DFT results

r2SCAN+rVV10 gives a neutral Ti-on-Ta antisite (Ti_Ta) in Al4Co2TaTi (No. 99) (32 atoms per supercell) a density of electronic states g(E) within roughly 0.4 eV on either side of the Fermi level of 0.624 states/eV per atom.

r2SCAN+D3(BJ) predicts that Lu substituting for Ba in Ba2IrO4 (I4/mmm) (1 in 10) has a density of electronic states g(E) within roughly 0.4 eV on either side of the Fermi level of 0.418 states/eV per atom.

r²SCAN predicts that a neutral Cu vacancy (site 2 of 7) in AuCu14Al (Amm2) (48-atom cell) has a density of electronic states g(E) within roughly 0.4 eV on either side of the Fermi level of 0.301 states/eV per atom.

GGA-PBEsol predicts that Cu5Co2 (No. 71) has a density of electronic states g(E) within roughly 0.4 eV on either side of the Fermi level of 0.924 states/eV per atom, a degree of spin polarisation around E_F of -62.19 % and a highest spin magnetic moment among all atomic sites of 1.480 Bohr magnetons.

GGA-PBEsol gives Fe4ZrCaSi4 (No. 123) a density of electronic states g(E) within roughly 0.4 eV on either side of the Fermi level of 0.973 states/eV per atom and a degree of spin polarisation around E_F of -8.11 %.

SCAN+rVV10 gives TiSnZr2Te8 (No. 12) a density of electronic states g(E) within roughly 0.4 eV on either side of the Fermi level of 0.388 states/eV per atom.

GGA-PBEsol gives W substituting for Mn in MnB2 (P6/mmm) (1 in 8) (remark: not the ground state) a density of electronic states g(E) within roughly 0.4 eV on either side of the Fermi level of 0.399 states/eV per atom, a degree of spin polarisation around E_F of 2.47 %, a net spin magnetization integrated over the cell of 12.71 Bohr magnetons and a highest spin magnetic moment among all atomic sites of 1.829 Bohr magnetons.

vdW-DF-C09 gives a substitutional Pd impurity at the Sn site (Pd_Sn) in NiAs-type CuSn (dopant: Pd, 6.25%) a density of electronic states g(E) within roughly 0.4 eV on either side of the Fermi level of 0.350 states/eV per atom.

MS-PBEl predicts that a substitutional Na impurity at the Ta site (Na_Ta) in MAX-phase GaTa2C (sublattice concentration 1/16) has a density of electronic states g(E) within roughly 0.4 eV on either side of the Fermi level of 0.323 states/eV per atom.

GGA-PBEsol predicts that Sn2Ge5C (No. 6) has a density of electronic states g(E) within roughly 0.4 eV on either side of the Fermi level of 0.190 states/eV per atom.

GGA-PBEsol gives Ge substituting for Ga in VFeCoGa (F-43m) (12.5% Ge) a density of electronic states g(E) within roughly 0.4 eV on either side of the Fermi level of 0.855 states/eV per atom, a degree of spin polarisation around E_F of 46.38 %, a net spin magnetization integrated over the cell of 8.73 Bohr magnetons and a highest spin magnetic moment among all atomic sites of 0.682 Bohr magnetons.

GGA-PBEsol predicts that L12 Pt3Fe (No. 221) (remark: not the ground state) has a density of electronic states g(E) within roughly 0.4 eV on either side of the Fermi level of 1.108 states/eV per atom, a degree of spin polarisation around E_F of -40.36 % and a highest spin magnetic moment among all atomic sites of 3.246 Bohr magnetons. In the lab, it shows an ordered moment of 3.3 μB (Cu3Au type, for Fe, 0 K, saturation moment).

GGA-PBEsol gives SnPd2SrAs (No. 67) a density of electronic states g(E) within roughly 0.4 eV on either side of the Fermi level of 0.502 states/eV per atom.

HISS gives Ba2As (No. 62) a density of electronic states g(E) within roughly 0.4 eV on either side of the Fermi level of 0.567 states/eV per atom.

HSE gives a neutral Ir-site vacancy (V_Ir) (site 2 of 2) in Ir6WTa (No. 123) (32 atoms per supercell) a density of electronic states g(E) within roughly 0.4 eV on either side of the Fermi level of 0.296 states/eV per atom.

GGA-PBEsol gives CoIrMnGe (No. 216) a density of electronic states g(E) within roughly 0.4 eV on either side of the Fermi level of 0.390 states/eV per atom, a degree of spin polarisation around E_F of 39.79 % and a highest spin magnetic moment among all atomic sites of 3.296 Bohr magnetons.

HSE gives niobium (No. 227) a density of electronic states g(E) within roughly 0.4 eV on either side of the Fermi level of 0.840 states/eV per atom.

r²SCAN predicts that a neutral Zr-site vacancy (v_Zr) in VTi2ZrN4 (No. 22) (32 atoms per supercell) has a density of electronic states g(E) within roughly 0.4 eV on either side of the Fermi level of 0.314 states/eV per atom, a net spin magnetization integrated over the cell of 0.001 Bohr magnetons and a highest spin magnetic moment among all atomic sites of 1.663 Bohr magnetons.

HSE gives a substitutional Ga impurity at the Zn site (Ga_Zn) (next to 4 Ir and 6 Zn) in Zn7Ir5Sr (No. 5) (sublattice concentration 1/14) a density of electronic states g(E) within roughly 0.4 eV on either side of the Fermi level of 0.379 states/eV per atom.

r2SCAN+rVV10 predicts that RhZrMg (No. 62) has a density of electronic states g(E) within roughly 0.4 eV on either side of the Fermi level of 0.592 states/eV per atom.

r²SCAN predicts that ReLi2O3 (No. 167) has a density of electronic states g(E) within roughly 0.4 eV on either side of the Fermi level of 0.116 states/eV per atom, a degree of spin polarisation around E_F of 14.08 % and a highest spin magnetic moment among all atomic sites of 1.790 Bohr magnetons.

GGA-PBEsol predicts that a substitutional Cd impurity at the In site (Cd_In) (4-fold site) in In3Zn4La2Mg (No. 21) (sublattice concentration 1/9) has a density of electronic states g(E) within roughly 0.4 eV on either side of the Fermi level of 0.438 states/eV per atom.

r²SCAN predicts that a neutral Au-on-As antisite in SrAu4As2 (P42/mnm) (28-atom cell) has a density of electronic states g(E) within roughly 0.4 eV on either side of the Fermi level of 0.260 states/eV per atom.

HSE gives Ni4MgCa2Sb3 (No. 115) a density of electronic states g(E) within roughly 0.4 eV on either side of the Fermi level of 0.358 states/eV per atom.